cubic (NH4)2NbCl6 (space group Fm-3m) by r²SCAN+rVV10 → EFG tensor eigenvalue V_zz for Cl 6.57 ×10²¹ V/m², chlorine electric field gradient (EFG) asymmetry parameter 0.42, absolute value of the nuclear quadrupole coupling constant of chlorine 13.0 MHz, maximum chlorine nuclear quadrupole resonance (NQR) frequency 6.68 MHz
tetragonal TlNi2Se2 (space group I4/mmm) by DFT-r2SCAN → EFG tensor eigenvalue V_zz for Tl 0.81 ×10²¹ V/m², thallium electric field gradient (EFG) asymmetry parameter 0.00, EFG tensor eigenvalue V_zz for Ni -1.75 ×10²¹ V/m², nickel electric field gradient (EFG) asymmetry parameter 0.00, absolute value of the nuclear quadrupole coupling constant of nickel 6.85 MHz, maximum nickel nuclear quadrupole resonance (NQR) frequency 3.43 MHz
orthorhombic ordered Hf0.125Zr0.875 (space group Immm) by DFT-r2SCAN → EFG tensor eigenvalue V_zz for Hf 3.41 ×10²¹ V/m², hafnium electric field gradient (EFG) asymmetry parameter 0.39, absolute value of the nuclear quadrupole coupling constant of hafnium 278 MHz, maximum hafnium nuclear quadrupole resonance (NQR) frequency 58.7 MHz
trigonal Ti3Ir2Zn (space group P-3m1) by DFT-r2SCAN → EFG tensor eigenvalue V_zz for Zn -1.39 ×10²¹ V/m², zinc electric field gradient (EFG) asymmetry parameter 0.00, absolute value of the nuclear quadrupole coupling constant of zinc 4.11 MHz, maximum zinc nuclear quadrupole resonance (NQR) frequency 1.23 MHz